Calculated properties

Mg2CuIn (Amm2) by DFT-r2SCAN -> ε_2^inter(0.5 eV) 74, ε_2^inter(0.75 eV) 25, ε_2^inter(1 eV) 19, ε_2^inter(1.25 eV) 28, ε_2^inter(1.5 eV) 38, ε_2^inter(2 eV) 23
K3TlPu2S6 (C2/m) by r2SCAN+rVV10 -> mean Bader charge on potassium atoms 0.81 e, mean Bader charge on thallium atoms 0.54 e, mean Bader charge on plutonium atoms 1.97 e, mean Bader charge on sulfur atoms -1.15 e
RhPtBi2 (Pm) by DFT-r2SCAN -> mean atoms-in-molecules (AIM) basin volume for Rh 18.7 Å³, mean atoms-in-molecules (AIM) basin volume for Pt 21.5 Å³, mean atoms-in-molecules (AIM) basin volume for Bi 22.1 Å³
VFeZn intermetallic (I4mm) by DFT-r2SCAN -> J_s 0.12 T, P(E_F) -66 %
C9H8AgN5O3S2 (P2_1) by r2SCAN+rVV10 shifted to the HSE06 gap -> direct absorption onset at α = 1 μm⁻¹ 4.01 eV, calculated absorption edge offset above E_g 0.09 eV, direct absorption onset at α = 10 μm⁻¹ 4.45 eV, direct absorption coefficient at 589 nm 0.00 per μm, ideal solar cell efficiency for a 0.5 μm thick absorber with direct absorption only 0.0 %
LaMgAg4Zn2 intermetallic (R-3m) by DFT-r2SCAN -> ε_2^inter(0.5 eV) 111, ε_2^inter(0.75 eV) 69, ε_2^inter(1 eV) 43, ε_2^inter(1.25 eV) 26, ε_2^inter(1.5 eV) 17, ε_2^inter(2 eV) 11
Sr2SnGeSe5 (Cmc2_1) by r2SCAN+rVV10 -> V_zz(Sn) -7.71 ×10²¹ V/m², EFG asymmetry (Sn) 0.03, V_zz(Ge) 4.67 ×10²¹ V/m², EFG asymmetry (Ge) 0.84, absolute value of the nuclear quadrupole coupling constant of germanium 22.2 MHz, highest zero-field quadrupole resonance frequency of the Ge nuclei 3.47 MHz
Fe2CoAlC (iron cobalt aluminum carbide) (P4/mmm) by DFT-r2SCAN -> elastic stiffness C11 347 GPa, elastic stiffness C12 90.1 GPa, elastic stiffness C13 75.8 GPa, elastic stiffness C33 358 GPa, elastic stiffness C44 65.0 GPa, elastic stiffness C66 80.6 GPa
ThPd6Hg (P4/mmm) by DFT-r2SCAN -> D(E_F) with spin-orbit interaction 0.41 per eV per atom
lautarite (Ca(IO3)2) by r2SCAN shifted to the HSE06 gap -> refractive index approximately perpendicular to (001) at a wavelength of 589 nm 1.86, RI at 589 nm (along b) 1.98, refractive index n at 6° from [100] (λ = 589 nm) 2.02; vs lab value: refractive index 1.84 (lautarite, at 589 nm)
Cs2SnSe2S (C2/m) by r2SCAN+rVV10 -> calculated direct gap E_g,dir with spin-orbit coupling included 2.39 eV
Hf4SnAsN2 (P-6m2) by DFT-r2SCAN -> D(E_F) with spin-orbit interaction 0.27 per eV per atom
Mg2ScMoO6 (P1) by r2SCAN+U -> mean Bader charge on magnesium atoms 1.76 e, mean Bader charge on scandium atoms 2.10 e, mean Bader charge on molybdenum atoms 2.67 e, mean Bader charge on oxygen atoms -1.38 e
HfPd7 intermetallic (I4/mmm) by DFT-r2SCAN -> mean atomic volume 15.4 Å3/atom
ThOI (R-3m) by r2SCAN+rVV10 -> absolute value of the nuclear quadrupole coupling constant of oxygen 0.255 MHz, highest zero-field quadrupole resonance frequency of the O nuclei 0.076 MHz, V_zz(I) 7.57 ×10²¹ V/m², EFG asymmetry (I) 0.00, absolute value of the nuclear quadrupole coupling constant of iodine 126 MHz, highest zero-field quadrupole resonance frequency of the I nuclei 37.8 MHz
CaLa2InO (calcium lanthanum indium oxide) (P4/mmm) by r2SCAN+rVV10 -> V_zz(O) 1.76 ×10²¹ V/m², EFG asymmetry (O) 0.00, absolute value of the nuclear quadrupole coupling constant of oxygen 1.09 MHz, highest zero-field quadrupole resonance frequency of the O nuclei 0.327 MHz
Eu3In2P4 (europium indium phosphide) (Pnnm) by r2SCAN+rVV10 -> elastic stiffness C11 67.7 GPa, elastic stiffness C12 29.3 GPa, elastic stiffness C13 34.2 GPa, elastic stiffness C22 107 GPa, elastic stiffness C23 44.1 GPa, elastic stiffness C33 113 GPa
Ca8Mg5Fe2Si16O48 (C2) by r2SCAN+U -> E_above_hull 23 meV/atom, crystallographic density D_x 3.34 g/cc
Ti4In3 intermetallic (P6/mmm) by DFT-r2SCAN -> Ti 3d orbital occupancy per atom 2.9, occupied Ti 3d band center relative to the Fermi level -1.08 eV, In 5s orbital occupancy per atom 1.0, occupied In 5s band center relative to the Fermi level -6.51 eV, In 5p orbital occupancy per atom 2.6, occupied In 5p band center relative to the Fermi level -3.32 eV
C7H14N4O3 (P-1) by r2SCAN with spin–orbit coupling -> SOC-induced valence-band spin splitting 0.00 meV, VB spin-splitting coefficient α 0.00 eV Å, SOC-induced conduction-band spin splitting 0.00 meV, conduction-band spin-splitting coefficient α 0.00 eV Å
SrPd6Ga12 intermetallic (R-3m) by DFT-r2SCAN -> ε_2^inter(0.5 eV) 86, ε_2^inter(0.75 eV) 61, ε_2^inter(1 eV) 55, ε_2^inter(1.25 eV) 44, ε_2^inter(1.5 eV) 36, ε_2^inter(2 eV) 30
ScV2Al20 intermetallic (Fd-3m) by DFT-r2SCAN -> shear modulus G 60.7 GPa, tensile modulus 152 GPa, lateral contraction ratio ν 0.25, crystallographic density D_x 3.10 g/cc, bulk modulus −V(∂P/∂V) 103 GPa, universal anisotropy factor A_U 0.10
MgFe2NbO6 (magnesium iron niobium oxide) (P1) by r2SCAN+U -> Fe 3d orbital occupancy per atom 5.9, normalized first moment of the occupied Fe 3d projected density of states about the VBM -4.94 eV, Nb 4d orbital occupancy per atom 2.5, normalized first moment of the occupied Nb 4d projected density of states about the VBM -5.46 eV, O 2p orbital occupancy per atom 5.1, normalized first moment of the occupied O 2p projected density of states about the VBM -4.03 eV
SrPb2Sn3Te6 (strontium lead tin telluride) (C2/m) by r2SCAN+rVV10 -> mean atoms-in-molecules (AIM) basin volume for Sr 20.4 Å³, mean atoms-in-molecules (AIM) basin volume for Pb 28.1 Å³, mean atoms-in-molecules (AIM) basin volume for Sn 25.9 Å³, mean atoms-in-molecules (AIM) basin volume for Te 41.5 Å³
Ac5Am intermetallic (Cmmm) by DFT-r2SCAN -> magnetic moment at the Am site 7.21 Bohr magnetons
BiAt (C2/m) by r2SCAN+rVV10 -> mean atoms-in-molecules (AIM) basin volume for Bi 34.7 Å³, mean atoms-in-molecules (AIM) basin volume for At 49.7 Å³
TlTcF6 (R-3m) by DFT-r2SCAN -> effective DOS N_v (T = 300 K) 8.8e+20 cm⁻³, energy separation to the next valence band of the same spin 0.00 eV, energy distance to the opposite-spin VBM 1.12 eV
Sr7Ca2 intermetallic (P-62m) by DFT-r2SCAN -> distance between the nearest strontium and calcium atoms 4.00 angstrom, first-neighbor distance r(Sr–Sr) 4.14 angstrom
La2ON (P-3m1) by DFT-r2SCAN -> unscreened free-carrier plasma energy ħω_p 3.35 eV, minimum unscreened ħω_p over polarizations 2.74 eV, energy of the lowest-lying plasmon 1.65 eV, onset of interband transitions 2.05 eV, energy width of the transparent range above the plasmon 0.40 eV, fraction of incident sunlight absorbed by an opaque specimen 67 %
K2CuSb (Cmcm) by r2SCAN+rVV10 -> mean atomic volume 31.6 Å3/atom
Tb2O2(CO3) (Cmcm) by r2SCAN shifted to the HSE06 gap -> refractive index in the long-wavelength limit 1.84, ε_inf 3.39, n(589 nm) 1.86, optical anisotropy Δn in the long-wavelength limit 0.094, birefringence at 589 nm 0.099, Abbe number 54
Ta4NbW3 intermetallic (Pmmm) by DFT-r2SCAN -> enthalpy of formation -0.07 eV/atom